Calculated properties

ωB97M-V//ωB97X-D3(BJ) gives the breakup of the free Fe(CO)3(PF3)⁻ ion into separated Fe(CO)3 and PF3⁻ fragments (remark: not checked against measurements) a reaction energy for dissociation at 0 K of 3.86 eV.
ωB97M-V//ωB97X-D3(BJ) predicts that the reaction Cr(CO)5(NH3)⁺(g) → Cr(CO)5(g) + NH3⁺(g) (remark: not checked against measurements; far from the other functionals; the double hybrid and the other functionals disagree) has a reaction energy for dissociation at 0 K of 4.46 eV.
ωB97M-V//ωB97X-D3(BJ) predicts that the gas-phase dissociation Pd(OH)(dmap)⁻ → Pd(dmap)⁻ (rearranged) + OH (dmap: 1-dimethylamino-2-propoxo) (remark: not checked against measurements) has a reaction energy for dissociation at 0 K of 3.64 eV.
ωB97M-V//ωB97X-D3(BJ) predicts that the gas-phase dissociation MnCp(CO)(NH3)⁺ → MnCp(NH3) + CO⁺ (remark: not checked against measurements; a ground state's spin is unsure) has a reaction energy for dissociation at 0 K of 9.56 eV.
ωB97M-V//ωB97X-D3(BJ) predicts that the gas-phase dissociation Sc(NH2)(OEt)2⁻ → Sc(NH2)(OEt)⁻ + OEt (remark: not checked against measurements; a structure keeps a stray imaginary mode) has a reaction energy for dissociation at 0 K of 4.43 eV.
ωB97M-V//ωB97X-D3(BJ) gives the gas-phase dissociation GaCl2(hfac)⁻ → GaCl(hfac) + Cl⁻ (hfac: hexafluoroacetylacetonato) (remark: not checked against measurements) a reaction energy for dissociation at 0 K of 3.55 eV.
ωB97M-V//ωB97X-D3(BJ) predicts that the gas-phase dissociation Sn(MeCp)2⁻ (rearranged) → Sn(MeCp)⁻ (rearranged) + MeCp (remark: not checked against measurements) has a reaction energy for dissociation at 0 K of 2.22 eV.
ωB97M-V//ωB97X-D3(BJ) predicts that the gas-phase dissociation MgCp(SiMe3)⁻ → MgCp + SiMe3⁻ (remark: not checked against measurements; the ion is at best metastable) has a reaction energy for dissociation at 0 K of 1.61 eV.
ωB97M-V//ωB97X-D3(BJ) gives the gas-phase dissociation TeCl(OtBu)⁺ → TeCl⁺ + OtBu (remark: not checked against measurements) a reaction energy for dissociation at 0 K of 3.06 eV.
ωB97M-V//ωB97X-D3(BJ) predicts that the gas-phase dissociation In(NH2)(NHtBu)2⁻ → In(NH2)(NHtBu) + NHtBu⁻ (remark: not checked against measurements) has a reaction energy for dissociation at 0 K of 2.73 eV.
ωB97M-V//ωB97X-D3(BJ) predicts that the gas-phase dissociation Ru(vtms)(CO)4⁺ → Ru(CO)4⁺ + SiMe3(vinyl) (vtms: vinyltrimethylsilane) (remark: not checked against measurements; far from the other functionals) has a reaction energy for dissociation at 0 K of 1.31 eV.
ωB97M-V//ωB97X-D3(BJ) predicts that the gas-phase dissociation Y(NMe2)2(OH)⁻ → Y(NMe2)(OH)⁻ + NMe2 (remark: not checked against measurements) has a reaction energy for dissociation at 0 K of 3.05 eV.
ωB97M-V//ωB97X-D3(BJ) predicts that the gas-phase dissociation Cr(CO)4(OH2)⁺ → Cr(CO)4 + H2O⁺ (remark: not checked against measurements; far from the other functionals; the double hybrid and the other functionals disagree; a ground state's spin is unsure) has a reaction energy for dissociation at 0 K of 6.97 eV.
ωB97M-V//ωB97X-D3(BJ) predicts that the gas-phase dissociation CuF(hfac)⁺ → CuF + hfac⁺ (rearranged) (hfac: hexafluoroacetylacetonato) (remark: not checked against measurements; a ground state's spin is unsure) has a reaction energy for dissociation at 0 K of 3.07 eV.
ωB97M-V//ωB97X-D3(BJ) predicts that the gas-phase dissociation VCl3(OSiMe3)⁻ → VCl2(OSiMe3)⁻ + Cl (remark: not checked against measurements; far from the other functionals) has a reaction energy for dissociation at 0 K of 4.30 eV.
ωB97M-V//ωB97X-D3(BJ) gives the gas-phase dissociation ScEt3⁻ (rearranged) → ScEt2⁻ + C2H5 (remark: not checked against measurements) a reaction energy for dissociation at 0 K of 2.44 eV.